DFT results

hydroxylated alpha-phase Al2O3 (0001) with 15.3 × 10¹⁴ bridging OH groups per cm², surface O atom (bonded to 2 Al, and to Si of the adsorbate; accepting an H bond from O; 0.2 Å above the adsorbate-free surface's top heavy atom) beside the adsorbed product of the step O-H* + SiHCl3 → O-SiHCl2* + HCl, adsorption density 0.73 nm⁻² by r²SCAN ΔSCF on r²SCAN+rVV10 geometries (remark: its lab check passed, but had no case like this; the product may have lower forms) => core-level O 1s binding energy (from the vacuum level of the adsorbate-free surface, calibrated to one measured line) 535.40 eV, core-level O 1s binding-energy shift (relative to the substrate's own line) 1.16 eV, initial-state part of the O 1s shift (relative to the substrate's own line) 0.89 eV, final-state (screening) part of the O 1s shift (relative to the substrate's own line) 0.27 eV
low-cristobalite SiO2(101) with surface Si–CH3 species at an areal density of 4.9 nm⁻², O atom (in O2; bonded to O, and to Si of the surface) of reacted O2 (turned into CH3O2 (with CH3 from the slab, on Si)), adsorption density 0.61 nm⁻² by r²SCAN ΔSCF on r²SCAN+rVV10 geometries (remark: its lab check passed, but had no case like this; other products may be lower) => core-level O 1s binding energy (from the vacuum level of the adsorbate-free surface, calibrated to one measured line) 537.96 eV, core-level O 1s binding-energy shift (relative to the substrate's own line) 1.14 eV, initial-state part of the O 1s shift (relative to the substrate's own line) 1.41 eV, final-state (screening) part of the O 1s shift (relative to the substrate's own line) -0.27 eV
TiN(111) with a complete O monolayer at the would-be N positions and 1/3 ML of H bound to O, surface O atom (bonded to H, and to C of the adsorbate; donating an H bond to O; 2.0 Å above the adsorbate-free surface's top heavy atom) beside reacted butanal (turned into C4H9O2 (with OH from the slab, on Ti)), adsorption density 1.08 nm⁻² by PBEsol ΔSCF on r²SCAN+rVV10 geometries (remark: its lab check passed, but had no case like this; an idealized termination; other products may be lower; the hole is probably overscreened in this small cell) => core-level O 1s binding energy (from the Fermi level, calibrated to one measured line) 532.93 eV
(010)-oriented β-Ga2O3 with a hydroxylated surface (terminal OH: 5.8 × 10¹⁴ cm⁻², bridging OH: 5.8 × 10¹⁴ cm⁻²), surface O atom (bonded to 2 Ga, and to Hf of the adsorbate; 1.8 Å below the adsorbate-free surface's top heavy atom) beside the adsorbed product of the step O-H* + HfCl4 → O-HfCl3* + HCl, adsorption density 0.73 nm⁻² by HSE06 ΔSCF on r²SCAN+rVV10 geometries (remark: its lab check passed, but had no case like this; the product may have lower forms) => core-level O 1s binding energy (from the vacuum level of the adsorbate-free surface, calibrated to one measured line) 536.00 eV, core-level O 1s binding-energy shift (relative to the substrate's own line) 0.24 eV
H-covered Si(100)-p(2×1) with all dimers doubly occupied (one H per dimer Si), O atom (in C5H9O2; bonded to H and C; donating an H bond to O) of reacted acetylacetone (enol) (turned into C5H9O2 (with H from the slab, on Si)), adsorption density 0.85 nm⁻² by r²SCAN ΔSCF on r²SCAN+rVV10 geometries (remark: other products may be lower) => core-level O 1s binding energy (from the vacuum level of the adsorbate-free surface, calibrated to one measured line) 537.36 eV
clean Cu(111) surface, O atom (bonded to C; O-C 1.17 Å; one of 2 alike) of intact adsorbed tricarbonyl(1,3-cyclohexadiene)ruthenium, adsorption density 1.14 nm⁻² by r²SCAN ΔSCF on r²SCAN+rVV10 geometries (remark: its lab check passed, but had no case like this; at best metastable, as a reacted form is lower) => core-level O 1s binding energy (from the Fermi level, calibrated to one measured line) 531.76 eV
OH-terminated m-HfO2(-111) (terminal OH: 2.3 nm⁻², bridging OH: 2.3 nm⁻²), O atom (bonded to C) of intact adsorbed W(CO)6, adsorption density 0.76 nm⁻² by HSE06 ΔSCF on r²SCAN+rVV10 geometries (remark: its lab check passed, but had no case like this; a bond of the surface opens) => core-level O 1s binding energy (from the vacuum level of the adsorbate-free surface, calibrated to one measured line) 537.93 eV, core-level O 1s binding-energy shift (relative to the substrate's own line) 2.73 eV
bare amorphous InGaZnO4, surface O atom (bonded to Ga, Zn and In; 2.6 Å below the adsorbate-free surface's top heavy atom) beside intact adsorbed RuCp2, coverage 0.86 per nm² by PBEsol ΔSCF on r²SCAN+rVV10 geometries (remark: its lab check passed, but had no case like this; one small patch, and a learned potential made the glass; a bond of the surface opens) => core-level O 1s binding energy (from the vacuum level of the adsorbate-free surface, calibrated to one measured line) 536.05 eV, core-level O 1s binding-energy shift (relative to the substrate's own line) -0.04 eV